Formula & Space group & System & Method & Remark & Lattice thermal conductivity at 200 K [W/(m K)] & Lattice thermal conductivity at 400 K [W/(m K)] & Lattice thermal conductivity at 600 K [W/(m K)] \\
\hline
4H-SiC & P63mc & Be on C's site, 4H polytype, quasi-cubic (k) C site, charge +4, Be relaxed off the site, like an interstitial beside a vacancy, no free-carrier scattering, 1e20 defects/cm³, averaged over directions & HSE06 (partly with r2SCAN force constants) + T-matrix and Boltzmann transport & the same calculation in r2SCAN missed its lab check on dopants that give free carriers; the defect's scattering is probably a little low; from a small supercell, whose images affect the defect strongly & 351 & 142 & 96.6 \\